Simulation summary

[DFT-r2SCAN] Rb₃KMg₂H₈ in P3̄m1: occupation n_4p per Rb atom = 6.0, Rb 4p-band center vs. VBM (occupied states) = -10.06 eV, occupation n_3p per K atom = 6.0, K 3p-band center vs. VBM (occupied states) = -12.40 eV, occupation n_1s per H atom = 1.6, H 1s-band center vs. VBM (occupied states) = -0.72 eV
[DFT-r2SCAN] Sc₄NBrCl₄ in C2/m: occupation n_3d per Sc atom = 1.8, EF-referenced center of mass of the occupied Sc 3d partial DOS = -3.02 eV, occupation n_2p per N atom = 4.2, EF-referenced center of mass of the occupied N 2p partial DOS = -4.88 eV, occupation n_4p per Br atom = 5.5, EF-referenced center of mass of the occupied Br 4p partial DOS = -5.34 eV
[DFT-r2SCAN] ZrCuSn₂ in P4/nmm: occupation n_4d per Zr atom = 3.3, EF-referenced center of mass of the occupied Zr 4d partial DOS = -2.04 eV, occupation n_3d per Cu atom = 9.7, EF-referenced center of mass of the occupied Cu 3d partial DOS = -3.30 eV, occupation n_5s per Sn atom = 1.4, EF-referenced center of mass of the occupied Sn 5s partial DOS = -7.69 eV
[DFT-r2SCAN] La₂Pt₄Ge₃Bi in P4̄m2: occupation n_4s per Ge atom = 1.5, EF-referenced center of mass of the occupied Ge 4s partial DOS = -8.99 eV, occupation n_4p per Ge atom = 2.8, EF-referenced center of mass of the occupied Ge 4p partial DOS = -3.72 eV, occupation n_6s per Bi atom = 1.7, EF-referenced center of mass of the occupied Bi 6s partial DOS = -11.52 eV
[DFT-r2SCAN] LuThPd₂ in Amm2: occupation n_5f per Th atom = 0.5, EF-referenced center of mass of the occupied Th 5f partial DOS = -2.28 eV, occupation n_4d per Pd atom = 9.1, EF-referenced center of mass of the occupied Pd 4d partial DOS = -3.81 eV
[DFT-r2SCAN] Eu₄Cd₂TlPb in P4/mmm: occupation n_6p per Pb atom = 3.0, EF-referenced center of mass of the occupied Pb 6p partial DOS = -1.56 eV
[r²SCAN+rVV10] FrAsH in C2/m: occupation n_4s per As atom = 1.7, As 4s-band center vs. VBM (occupied states) = -10.73 eV, occupation n_4p per As atom = 3.9, As 4p-band center vs. VBM (occupied states) = -2.88 eV, occupation n_1s per H atom = 0.9, H 1s-band center vs. VBM (occupied states) = -5.98 eV
[DFT-r2SCAN] Y₃O₃Se in R3̄: occupation n_4d per Y atom = 1.4, Y 4d-band center vs. VBM (occupied states) = -4.86 eV, occupation n_2p per O atom = 4.9, O 2p-band center vs. VBM (occupied states) = -5.29 eV, occupation n_4p per Se atom = 4.8, Se 4p-band center vs. VBM (occupied states) = -3.83 eV
[DFT-r2SCAN] Y₃RuPt₂ in Cmmm: occupation n_4d per Y atom = 2.0, EF-referenced center of mass of the occupied Y 4d partial DOS = -2.78 eV, occupation n_4d per Ru atom = 7.5, EF-referenced center of mass of the occupied Ru 4d partial DOS = -1.82 eV, occupation n_5d per Pt atom = 9.0, EF-referenced center of mass of the occupied Pt 5d partial DOS = -3.60 eV
[DFT-r2SCAN] CeRhSi₂ in Cmcm: occupation n_3p per Si atom = 2.7, EF-referenced center of mass of the occupied Si 3p partial DOS = -3.25 eV
[DFT-r2SCAN] CaYIr2Ge4 in Immm: occupation n_4d per Y atom = 1.9, EF-referenced center of mass of the occupied Y 4d partial DOS = -2.49 eV, occupation n_5d per Ir atom = 8.1, EF-referenced center of mass of the occupied Ir 5d partial DOS = -2.92 eV, occupation n_4s per Ge atom = 1.5, EF-referenced center of mass of the occupied Ge 4s partial DOS = -8.75 eV
[r²SCAN+rVV10] Rb₂SeBr₂Cl₄ in I4/mmm: occupation n_4p per Rb atom = 6.0, Rb 4p-band center vs. VBM (occupied states) = -9.14 eV, occupation n_4p per Se atom = 3.1, occupation n_4p per Br atom = 5.4, Br 4p-band center vs. VBM (occupied states) = -1.32 eV, occupation n_3p per Cl atom = 5.4